Relaxed structures from a DFT study of interstitial O near the interface of SiO2 on Si(111)

They can include metastable forms and reference structures, such as a clean host or a free molecule. Learned potentials proposed many of the starting structures, and made any amorphous part.

A periodic cell (H6O86Si182, charge +1, net moment 1 μB), relaxed in HSE06:
274
Lattice="11.5491 0 0 0 13.3358 0 -0.2515 0.7446 30.4363" pbc="T T T"
Si 11.388 0.275 0.489
Si 9.565 3.588 0.541
Si 1.857 10.129 0.498
Si 7.617 0.204 0.643
Si 3.819 0.374 0.599
Si 1.977 3.449 0.721
Si 0.025 6.885 0.741
Si 3.766 6.916 0.74
Si 9.583 10.236 0.674
Si 5.606 10.317 0.685
Si 5.666 3.556 0.84
Si 7.617 6.824 0.853
Si 1.849 12.449 0.882
Si 7.663 2.453 1.408
Si 11.494 2.456 1.411
Si 7.59 9.144 1.36
Si 1.905 5.709 1.491
Si 9.618 5.772 1.482
Si 3.748 9.146 1.513
Si 11.506 9.132 1.486
Si 5.675 12.514 1.488
Si 9.562 12.457 1.458
Si 5.662 5.782 1.59
Si 3.803 2.428 1.738
O 1.781 12.467 2.512
Si 7.656 2.459 3.792
Si 11.487 2.46 3.802
Si 1.876 5.759 3.85
Si 9.59 5.782 3.837
Si 7.617 9.145 3.755
Si 11.49 9.138 3.844
Si 9.56 12.469 3.824
Si 5.686 5.805 3.918
Si 3.764 9.147 3.866
Si 5.682 12.489 3.852
Si 3.787 2.451 4.035
Si 1.837 12.463 4.124
Si 9.568 1.355 4.616
Si 7.648 4.684 4.609
Si 11.498 4.668 4.641
Si 1.855 8 4.624
Si 5.71 8.049 4.63
Si 9.545 8.028 4.59
Si 7.624 11.357 4.594
Si 5.753 1.353 4.678
Si 3.783 4.692 4.722
Si 3.805 11.348 4.731
Si 11.431 11.332 4.725
Si 1.827 1.382 4.763
Si 5.73 1.349 7.022
Si 9.559 1.355 6.978
Si 7.642 4.692 6.966
Si 11.488 4.685 6.994
Si 1.856 8.013 6.975
Si 5.713 8.042 6.989
Si 9.546 8.026 6.966
Si 7.63 11.351 6.965
Si 1.833 1.37 7.096
Si 3.782 4.695 7.051
Si 11.444 11.342 7.055
Si 3.793 11.352 7.069
Si 7.649 0.228 7.781
Si 11.453 0.236 7.827
Si 3.79 0.255 7.821
Si 1.852 3.599 7.835
Si 5.73 3.583 7.775
Si 9.559 3.581 7.763
Si 3.789 6.928 7.783
Si 7.629 6.915 7.777
Si 11.479 6.918 7.764
Si 1.841 10.23 7.785
Si 5.727 10.25 7.816
Si 9.529 10.233 7.813
Si 5.735 3.585 10.116
Si 9.556 3.589 10.11
Si -0.059 6.923 10.124
Si 3.787 6.921 10.128
Si 7.626 6.921 10.144
Si 1.833 10.228 10.131
Si 7.636 13.566 10.131
Si 3.785 0.256 10.179
Si 1.854 3.596 10.169
Si 9.543 10.247 10.168
Si 5.719 10.254 10.163
Si 11.449 13.573 10.175
Si -0.084 2.477 10.911
Si 3.808 2.509 10.913
Si 7.653 2.455 10.898
Si 1.869 5.819 10.937
Si 5.699 5.796 10.924
Si 9.569 5.817 10.895
Si 3.775 9.144 10.898
Si 1.844 12.45 10.904
Si -0.086 9.128 10.965
Si 7.636 9.142 10.96
Si 5.718 12.475 10.958
Si 9.528 12.465 10.987
Si -0.08 2.481 13.247
Si 7.665 2.452 13.242
Si 9.585 5.823 13.239
Si 3.764 9.145 13.232
Si 1.832 12.436 13.244
Si 3.821 2.538 13.254
Si 1.879 5.814 13.291
Si 5.688 5.788 13.281
Si -0.099 9.122 13.338
Si 7.641 9.155 13.31
Si 5.712 12.48 13.318
Si 9.501 12.478 13.354
Si 1.892 1.366 13.858
Si 7.669 4.688 13.943
Si 5.723 1.399 14.042
Si -0.05 4.699 14.039
Si 5.697 8.036 13.967
Si 3.772 11.353 14.037
Si 9.577 1.382 14.132
Si 1.871 8.032 14.073
Si 9.518 8.001 14.15
Si -0.116 11.365 14.085
Si 3.773 4.726 14.204
Si 7.594 11.347 14.215
Si 1.932 1.345 16.138
Si 7.691 4.655 16.252
Si 5.69 8.043 16.277
Si 5.714 1.414 16.38
Si -0.02 4.716 16.382
Si 1.878 8.036 16.42
Si 3.737 11.343 16.377
Si 11.37 11.363 16.437
Si 9.604 1.411 16.517
Si 9.481 7.937 16.535
Si 3.769 4.738 16.643
Si 7.55 11.333 16.63
Si 3.802 13.582 17.043
Si 1.766 10.277 17.107
Si 0.073 13.626 17.079
Si 1.814 3.453 17.166
Si 5.802 3.648 17.172
Si 9.617 3.685 17.249
Si 7.453 6.792 17.16
Si -0.035 6.926 17.193
Si 7.613 13.65 17.188
Si 3.855 7.06 17.327
Si 5.558 10.16 17.287
Si 9.495 10.154 17.321
H 3.754 13.607 18.521
O 0.542 0.467 18.654
O 1.514 3.003 18.737
O 6.922 6.475 18.706
O 1.644 10.31 18.733
O 7.435 0.552 18.805
O 6.142 3.89 18.772
O 9.722 3.925 18.881
O 4.137 7.462 18.921
O 5.238 9.864 18.893
O 9.566 9.916 18.959
Si 0.171 6.828 19.527
Si 1.201 1.639 19.56
Si 6.562 5.19 19.656
H 1.213 5.847 19.901
Si 4.534 8.748 19.867
O 8.032 11.685 20.028
O 10.256 6.281 20.053
O 0.605 8.293 20.122
Si 9.518 4.834 20.221
Si 1.61 9.573 20.162
Si 8.046 13.287 20.159
O 2.559 1.11 20.251
O 9.538 0.503 20.366
Si 8.917 10.381 20.367
O 7.927 4.924 20.471
O 3.137 9.208 20.529
O 0.146 1.907 20.743
O 5.304 5.414 20.656
O 7.97 9.271 21.044
O 5.524 8.529 21.146
O 1.114 10.666 21.226
O 10.056 10.714 21.435
O 7.193 13.728 21.416
Si 10.644 0.911 21.461
O 4.789 1.39 21.523
O 10.131 4.161 21.529
Si 3.194 1.468 21.685
O -0.171 12.901 21.95
Si -0.122 11.292 22.031
O 2.733 2.954 22.138
Si 6.705 9.206 22.051
Si 5.177 5.551 22.265
Si 6.044 0.884 22.389
O 1.354 6.777 22.611
O 6.307 10.678 22.596
O 10.04 1.8 22.678
O 6.614 6.156 22.659
O 3.915 6.459 22.751
O 2.687 13.765 22.823
Si 10.445 3.368 22.885
O 5.129 4.132 23.031
H 0.566 7.159 22.998
O 0.44 3.469 23.239
O 6.645 2.052 23.308
O 7.099 8.457 23.449
O 5.587 13.03 23.351
Si 2.001 3.386 23.523
Si 2.541 6.33 23.62
O 0.01 10.823 23.555
Si 6.042 11.596 23.895
Si 7.016 6.94 23.995
Si 6.014 3.299 24.086
O 9.713 4.055 24.135
O 2.484 4.793 24.086
Si 2.276 0.686 24.373
O 2.328 2.272 24.646
O 8.42 6.372 24.596
O 0.758 13.557 24.585
O 7.224 4.105 24.75
O 4.822 11.059 24.799
H 9.857 13.063 24.829
O 7.336 11.758 24.869
Si 8.636 4.811 25.037
O 5.798 6.67 25.047
O 2.354 7.14 25.019
Si 0.719 10.574 24.972
O 2.303 10.852 24.957
O 5.048 2.839 25.294
O 0.568 9.018 25.322
O 3.287 13.234 25.352
Si 3.542 11.654 25.582
Si 11.119 13.061 25.564
O 0.018 11.565 26.039
Si 1.459 7.928 26.107
Si 7.538 11.986 26.46
O 9.033 4.721 26.601
Si 5.725 6.28 26.621
O 10.999 0.701 26.829
Si 5.07 3.256 26.852
O 8.936 11.304 26.913
O 7.519 13.55 26.851
O 5.77 4.711 26.974
O 0.335 7.122 26.975
O 7.034 7.014 27.173
O 2.459 8.575 27.205
O 3.761 11.447 27.175
O 4.361 6.802 27.273
O 6.364 11.263 27.27
O 3.58 3.332 27.457
O 10.928 3.236 27.647
O 5.901 2.15 27.673
O 8.47 2.454 27.752
Si 9.406 3.751 27.839
O 10.623 9.366 27.802
Si 7.293 1.39 27.934
Si -0.088 1.739 27.949
O 1.518 1.785 28.044
Si 3.759 8.079 28.027
O 4.884 9.228 28.026
Si 5.016 10.832 27.997
O 9.464 7.048 28.115
Si 10.901 7.782 28.086
Si 9.302 10.264 28.09
O 8.062 9.231 28.25
Si 7.966 7.622 28.299
Si 2.708 2.696 28.643
O 10.806 1.221 29.334
O 9.256 4.407 29.322
O 7.304 0.803 29.441
O 3.672 1.703 29.497
O 0.003 7.614 29.549
O 3.4 7.679 29.54
H 1.622 10.5 29.494
O 9.467 11.083 29.471
O 5.069 11.341 29.522
O 2.054 3.878 29.56
O 7.279 7.219 29.689
H 5.271 4.331 29.795

A periodic cell (H12O171Si364), relaxed in HSE06:
547
Lattice="11.5491 13.3358 0 -11.5491 13.3358 0 -0.2515 0.7446 30.4363" pbc="T T T"
Si 1.853 10.136 0.499
Si -0.163 13.615 0.497
Si -1.978 16.934 0.546
Si -2.012 3.61 0.561
Si 3.816 13.72 0.615
Si -0.105 0.277 0.701
Si 0.02 6.892 0.747
Si 3.763 6.922 0.747
Si -1.971 10.242 0.679
Si -5.947 10.33 0.697
Si 5.605 10.325 0.689
Si -3.92 13.543 0.653
Si 7.594 13.544 0.654
Si 1.97 16.795 0.73
Si 0.029 20.234 0.735
Si 3.759 20.266 0.739
Si -1.964 23.592 0.681
Si 1.852 23.608 0.738
Si 1.961 3.452 0.753
Si -7.768 13.724 0.79
Si -5.863 16.924 0.836
Si 5.653 16.904 0.846
Si -3.94 6.84 0.86
Si 1.847 12.456 0.883
Si -3.925 20.178 0.853
Si -0.088 2.503 1.444
Si -3.966 9.156 1.362
Si 7.592 9.159 1.354
Si -9.695 12.517 1.449
Si -3.882 15.797 1.403
Si -0.057 15.796 1.413
Si 7.643 15.795 1.413
Si 1.898 5.718 1.492
Si -1.944 5.791 1.49
Si -7.795 9.148 1.531
Si -0.048 9.139 1.484
Si 3.745 9.153 1.511
Si -5.864 12.524 1.498
Si -1.983 12.459 1.468
Si 5.66 12.516 1.501
Si 9.536 12.473 1.468
Si -1.928 19.121 1.477
Si 1.9 19.055 1.487
Si -0.057 22.469 1.498
Si -5.878 19.142 1.59
Si 5.654 19.132 1.588
Si 3.792 15.773 1.746
Si -7.722 15.833 1.762
O 1.775 12.465 2.512
Si -0.077 2.488 3.822
Si -1.966 5.794 3.845
Si -0.061 9.146 3.846
Si -3.932 9.153 3.76
Si 7.614 9.153 3.754
Si -9.701 12.493 3.819
Si -1.985 12.475 3.833
Si 9.542 12.476 3.826
Si -3.894 15.803 3.791
Si -0.063 15.803 3.807
Si 7.645 15.801 3.799
Si -1.958 19.126 3.835
Si 1.874 19.103 3.849
Si -0.073 22.471 3.846
Si 1.873 5.769 3.855
Si -7.774 9.146 3.873
Si 3.761 9.155 3.867
Si -5.853 12.493 3.855
Si 5.676 12.495 3.862
Si 5.681 19.149 3.918
Si -5.861 19.151 3.92
Si -7.754 15.817 4.05
Si 3.784 15.795 4.043
Si 1.834 12.47 4.126
Si -3.91 4.692 4.606
Si -2.006 8.038 4.589
Si 1.851 8.008 4.621
Si -5.835 8.052 4.637
Si 5.706 8.057 4.626
Si -7.783 11.38 4.634
Si -3.919 11.362 4.598
Si 7.613 11.36 4.597
Si -1.984 14.698 4.613
Si 9.558 14.698 4.615
Si -3.902 18.028 4.602
Si -0.053 18.011 4.636
Si 1.851 21.344 4.615
Si -2.014 21.368 4.592
Si -0.075 24.705 4.607
Si -0.058 4.69 4.651
Si 3.781 4.715 4.73
Si -0.117 11.337 4.727
Si 3.799 11.353 4.732
Si -9.722 14.695 4.663
Si -5.798 14.697 4.673
Si 5.743 14.695 4.681
Si 3.777 18.036 4.719
Si 1.824 14.723 4.762
Si -3.912 4.7 6.965
Si -0.064 4.697 6.999
Si -5.837 8.049 6.991
Si -2.004 8.034 6.967
Si 1.854 8.021 6.975
Si 5.711 8.05 6.987
Si -7.78 11.374 6.993
Si -3.919 11.358 6.966
Si 7.627 11.357 6.965
Si -9.716 14.692 7.018
Si -5.819 14.692 7.016
Si -1.992 14.699 6.977
Si 5.726 14.691 7.025
Si 9.553 14.699 6.976
Si -3.906 18.036 6.962
Si -0.062 18.029 6.991
Si 3.779 18.039 7.049
Si -2.006 21.37 6.964
Si 1.854 21.357 6.967
Si -0.078 24.704 6.965
Si 3.782 4.709 7.055
Si -0.106 11.349 7.059
Si 3.79 11.358 7.071
Si 1.831 14.713 7.096
Si 1.839 23.581 7.747
Si -0.091 0.241 7.789
Si -1.996 3.588 7.755
Si 1.851 3.584 7.792
Si -3.922 6.922 7.772
Si -0.073 6.927 7.763
Si 3.785 6.938 7.781
Si -2.022 10.239 7.811
Si 1.839 10.236 7.782
Si -5.846 10.269 7.773
Si 5.724 10.255 7.811
Si -7.767 13.596 7.786
Si -3.903 13.571 7.774
Si -0.099 13.579 7.821
Si 3.786 13.597 7.817
Si 7.644 13.57 7.775
Si -5.82 16.926 7.765
Si -1.992 16.923 7.756
Si 1.849 16.941 7.828
Si 5.725 16.925 7.769
Si -3.923 20.258 7.769
Si -0.073 20.261 7.754
Si 3.784 20.271 7.775
Si -1.995 23.591 7.761
Si -1.996 3.596 10.103
Si 1.853 3.589 10.136
Si -3.925 6.928 10.139
Si -0.062 6.93 10.122
Si 3.784 6.928 10.125
Si 1.831 10.233 10.129
Si -5.845 10.267 10.131
Si -3.916 13.573 10.125
Si 7.634 13.572 10.125
Si 11.453 13.577 10.145
Si -5.815 16.927 10.108
Si -1.995 16.932 10.104
Si 5.731 16.927 10.112
Si -3.924 20.264 10.136
Si -0.061 20.266 10.115
Si 3.783 20.264 10.121
Si -1.993 23.597 10.129
Si 1.831 23.575 10.101
Si -2.008 10.253 10.165
Si 5.717 10.259 10.158
Si -7.77 13.597 10.152
Si -0.102 13.579 10.17
Si 3.782 13.598 10.176
Si 1.851 16.938 10.164
Si -0.086 2.478 10.886
Si -1.984 5.822 10.887
Si 1.865 5.813 10.913
Si 3.773 9.149 10.891
Si -7.782 9.154 10.876
Si -3.926 9.153 10.935
Si -9.708 12.455 10.882
Si -5.84 12.482 10.936
Si 1.839 12.455 10.895
Si 5.715 12.48 10.947
Si -7.745 15.846 10.89
Si -3.899 15.796 10.888
Si -0.088 15.819 10.901
Si 7.649 15.796 10.887
Si 3.804 15.85 10.903
Si -5.852 19.137 10.911
Si 5.694 19.138 10.912
Si -1.983 19.159 10.884
Si 1.865 19.16 10.926
Si -3.903 22.49 10.93
Si -0.085 22.473 10.941
Si -0.089 9.133 10.958
Si -2.025 12.471 10.976
Si 9.531 12.472 10.962
Si -0.081 2.483 13.226
Si -1.967 5.829 13.232
Si 3.763 9.149 13.225
Si -9.719 12.441 13.226
Si 1.829 12.441 13.236
Si -3.887 15.794 13.234
Si -0.083 15.821 13.239
Si 7.662 15.794 13.233
Si -7.731 15.876 13.235
Si 3.818 15.878 13.245
Si -1.967 19.165 13.23
Si 3.76 22.488 13.215
Si 1.877 5.813 13.273
Si -0.102 9.128 13.331
Si -3.918 9.162 13.291
Si -5.845 12.485 13.301
Si -2.05 12.484 13.345
Si 5.709 12.485 13.309
Si 9.504 12.483 13.334
Si -5.861 19.128 13.269
Si 5.686 19.129 13.271
Si 1.876 19.156 13.282
Si -3.905 22.498 13.287
Si -0.1 22.466 13.319
Si -9.661 14.704 13.835
Si 1.887 14.706 13.843
Si -3.885 4.693 13.93
Si 5.698 8.04 13.947
Si -3.884 18.028 13.93
Si -0.053 4.7 14.02
Si -5.86 8.04 13.95
Si -7.782 11.357 14.022
Si 3.769 11.356 14.024
Si -5.831 14.737 14.023
Si 5.719 14.738 14.026
Si -0.054 18.04 14.025
Si -2.039 8.009 14.134
Si 1.867 8.031 14.054
Si -0.12 11.37 14.071
Si -1.976 14.722 14.12
Si 9.575 14.721 14.111
Si -2.032 21.343 14.133
Si 1.866 21.374 14.055
Si -0.118 24.705 14.065
Si -3.963 11.353 14.192
Si 7.594 11.352 14.19
Si -7.779 18.062 14.182
Si 3.77 18.065 14.188
Si -9.622 14.682 16.116
Si 1.928 14.684 16.125
Si -3.861 17.995 16.242
Si 7.689 17.996 16.242
Si -5.862 8.043 16.263
Si 5.691 8.043 16.26
Si -0.021 4.712 16.366
Si 1.877 8.038 16.404
Si -7.815 11.345 16.367
Si 3.735 11.345 16.366
Si -0.179 11.367 16.427
Si -5.835 14.75 16.366
Si 5.715 14.752 16.367
Si -0.023 18.051 16.37
Si 1.877 21.376 16.406
Si -0.178 24.699 16.421
Si -2.072 7.949 16.526
Si -1.946 14.747 16.509
Si 9.605 14.747 16.501
Si -2.072 21.279 16.525
Si -4.007 11.335 16.61
Si 7.548 11.333 16.608
Si -7.78 18.074 16.626
Si 3.769 18.075 16.631
Si -7.752 13.585 17.023
Si 3.8 13.584 17.025
Si 1.816 3.452 17.146
Si -4.097 6.794 17.146
Si 1.763 10.277 17.089
Si -11.48 13.625 17.056
Si 0.07 13.628 17.064
Si 1.813 16.791 17.149
Si -4.101 20.127 17.15
Si 1.763 23.613 17.092
Si -1.934 3.683 17.23
Si -0.039 6.926 17.167
Si -3.939 13.647 17.173
Si 7.613 13.647 17.165
Si -5.752 16.982 17.154
Si -1.936 17.02 17.233
Si 5.799 16.984 17.155
Si -0.039 20.264 17.173
Si 3.853 7.058 17.303
Si -5.995 10.158 17.272
Si -2.063 10.168 17.305
Si 5.556 10.159 17.266
Si 3.851 20.394 17.309
Si -2.058 23.497 17.305
H -7.808 13.62 18.502
H 3.749 13.613 18.503
O -11.003 13.797 18.634
O 0.546 13.802 18.642
O 1.526 2.995 18.722
O -4.63 6.477 18.697
O 1.645 10.312 18.72
O 1.516 16.34 18.725
O -4.641 19.808 18.699
O 1.643 23.645 18.723
O -4.118 13.873 18.796
O 7.434 13.873 18.788
O -5.413 17.222 18.759
O 6.14 17.226 18.76
O -1.822 3.919 18.867
O 4.138 7.456 18.904
O -6.308 9.858 18.884
O 5.241 9.861 18.877
O -1.829 17.258 18.87
O 4.134 20.792 18.909
O -2.006 9.957 18.951
O -1.993 23.272 18.95
Si 0.17 6.828 19.497
Si -10.351 14.97 19.541
Si 1.204 14.976 19.543
Si 0.168 20.163 19.503
Si -4.994 18.519 19.644
Si 6.566 18.524 19.641
Si 4.537 8.742 19.846
H 1.213 5.848 19.877
Si -7.013 8.739 19.854
H 1.209 19.181 19.882
O -1.289 6.278 20.038
O -1.292 19.613 20.045
O 0.606 8.291 20.101
Si 1.614 9.568 20.142
O -3.55 11.695 20.091
O 7.997 11.674 20.051
Si 8.039 13.278 20.144
O 0.607 21.624 20.112
Si 1.613 22.904 20.147
Si -2.026 4.831 20.202
Si -3.515 13.3 20.163
O 2.56 14.45 20.244
Si -2.034 18.167 20.205
O 9.544 13.799 20.342
O -9.009 14.433 20.261
Si -2.645 10.39 20.37
O -2.012 13.831 20.358
Si -2.639 23.717 20.362
O -3.617 4.921 20.455
O 3.14 9.202 20.513
O -3.625 18.259 20.458
O 3.14 22.54 20.52
O 0.131 1.906 20.715
O 0.149 15.239 20.731
O -6.246 18.722 20.663
O 5.317 18.741 20.659
O -3.574 9.259 21.041
O -3.565 22.592 21.048
O -6.022 8.51 21.137
O 5.529 8.52 21.129
O 1.117 10.654 21.217
O 1.114 23.992 21.219
O -1.493 10.707 21.433
O -4.357 13.806 21.407
O 7.202 13.763 21.399
Si -0.9 14.24 21.445
Si 10.641 14.236 21.434
O -1.496 24.064 21.426
O -1.413 4.163 21.518
O -6.789 14.724 21.545
O 4.789 14.735 21.525
O -1.428 17.491 21.519
Si -8.385 14.8 21.695
Si 3.193 14.807 21.677
O -0.165 12.894 21.935
O -0.157 26.242 21.943
Si -4.838 9.175 22.046
Si 6.708 9.186 22.041
Si -0.119 11.284 22.019
Si -0.119 24.631 22.019
O -8.834 16.296 22.131
O 2.729 16.292 22.132
Si -6.375 18.863 22.271
Si 5.195 18.868 22.267
Si -5.523 14.221 22.396
Si 6.047 14.22 22.381
O 1.368 6.822 22.597
O -5.241 10.637 22.611
O 6.313 10.655 22.597
O 10.017 15.123 22.643
O 1.383 20.121 22.602
O -4.911 6.115 22.673
O -1.502 15.126 22.667
O -4.934 19.459 22.665
O 3.921 6.45 22.753
O -8.907 13.777 22.844
O 2.688 13.767 22.815
O 3.94 19.783 22.76
Si -1.118 3.351 22.866
Si -1.109 16.698 22.872
H 0.585 7.22 22.976
O 5.136 17.45 23.037
H 0.595 20.513 22.977
O -6.439 17.457 23.064
O 0.422 3.431 23.244
O 0.435 16.814 23.23
O -5.965 12.991 23.311
O 5.592 13.01 23.319
O 6.641 15.367 23.33
O -4.429 8.419 23.439
O -4.956 15.36 23.371
O -4.457 21.766 23.44
Si 1.985 3.389 23.518
O 0.015 10.821 23.547
Si 1.995 16.723 23.516
O 0.01 24.173 23.547
Si 2.538 6.345 23.611
Si 2.558 19.664 23.619
Si -5.508 11.575 23.894
Si 6.045 11.585 23.886
Si -4.517 6.909 24.005
Si -4.535 20.252 23.996
O -1.857 4.025 24.118
O 2.441 4.81 24.067
Si -5.563 16.629 24.134
Si 6.011 16.619 24.103
O -1.85 17.368 24.126
O 2.483 18.127 24.081
Si -9.281 14.043 24.405
Si 2.274 14.021 24.365
O -3.124 6.337 24.629
O 0.758 13.55 24.578
O 2.317 15.607 24.638
O -3.128 19.689 24.593
O -10.797 13.599 24.678
O -9.203 15.632 24.651
O -6.729 11.057 24.805
O 4.821 11.06 24.791
H -1.692 13.071 24.834
O -4.331 17.425 24.771
O 7.221 17.411 24.786
O -4.217 11.757 24.868
O 7.334 11.756 24.865
H 9.858 13.102 24.891
O 2.357 7.146 25.017
Si 0.72 10.574 24.965
O 2.303 10.854 24.955
Si -2.914 18.129 25.04
O 2.366 20.471 25.018
Si 0.72 23.916 24.961
O 2.299 24.217 24.953
Si -2.906 4.77 25.059
O -5.747 19.978 25.054
O 5.804 19.994 25.051
O 0.57 9.019 25.318
O 3.289 13.236 25.342
O 5.029 16.169 25.3
O 0.587 22.354 25.293
O -8.244 13.25 25.352
O -6.519 16.205 25.362
Si -8.005 11.667 25.585
Si 3.544 11.656 25.578
Si -0.428 13.063 25.565
Si -0.436 26.397 25.637
O 0.015 11.563 26.032
O 0.007 24.881 26.042
Si 1.46 7.929 26.107
Si 1.468 21.269 26.097
Si -4.007 11.986 26.46
Si 7.53 11.98 26.459
O -2.463 4.648 26.609
O -2.499 18.05 26.599
Si -5.812 19.618 26.636
Si 5.723 19.609 26.626
O -4.006 13.551 26.847
O -0.537 14.039 26.829
O -2.612 11.295 26.907
O 8.933 11.311 26.915
O 7.489 13.542 26.853
Si -6.448 16.599 26.928
Si 5.053 16.588 26.86
O 0.335 7.122 26.973
O 10.973 13.96 26.959
O 5.755 18.041 26.981
O -5.746 18.056 27.027
O 0.338 20.471 26.964
O -4.51 6.991 27.179
O 2.46 8.573 27.205
O 3.763 11.449 27.17
O -7.789 11.456 27.177
O -4.51 20.38 27.166
O 2.466 21.923 27.193
O 4.365 6.803 27.273
O 6.359 11.243 27.26
O -5.188 11.281 27.276
O 4.362 20.145 27.273
O 3.564 16.668 27.461
O -7.899 16.655 27.608
O -5.61 15.476 27.715
O 5.881 15.479 27.676
O -3.047 15.781 27.749
O -0.6 16.573 27.651
O -0.636 3.141 27.803
O -0.928 9.363 27.802
O 8.45 15.757 27.8
Si -2.123 17.088 27.844
O -0.922 22.714 27.795
Si -2.146 3.705 27.89
Si -4.216 14.712 27.949
O -9.982 15.133 27.925
Si -0.028 1.661 28.049
Si 3.756 8.075 28.034
O -6.66 9.237 28.011
O 4.876 9.229 28.034
Si -6.535 10.842 28.003
Si 5.012 10.831 28.002
Si 7.261 14.705 27.952
Si -0.081 15.071 27.96
Si 3.761 21.427 28.023
O -2.084 7.042 28.107
Si -0.648 7.778 28.088
Si -2.25 10.259 28.09
O 1.523 15.107 28.063
O -2.079 20.395 28.105
Si -0.642 21.13 28.081
Si -2.239 23.614 28.098
O -3.49 9.224 28.233
Si -3.582 7.614 28.302
Si -3.576 20.971 28.303
O -3.478 22.58 28.263
Si -8.853 15.977 28.707
Si 2.706 16.032 28.661
O -2.337 4.417 29.337
O -0.749 14.555 29.336
O -2.282 17.747 29.32
O -4.194 14.117 29.447
O -0.443 1.08 29.495
O 3.395 7.671 29.542
H 1.619 10.508 29.494
O -2.092 11.078 29.469
O -6.485 11.339 29.528
O 5.069 11.351 29.52
O 7.262 14.109 29.451
O 3.68 15.046 29.508
O 0.012 20.96 29.539
O 3.395 21.036 29.534
O -2.071 24.433 29.474
O 2.001 3.82 29.596
O -0.001 7.61 29.55
O -8.043 14.91 29.629
O 2.047 17.216 29.566
O -4.268 7.226 29.692
O -4.264 20.559 29.686
H 1.616 24.313 29.683
H -6.274 17.688 29.793
H 5.259 17.673 29.801
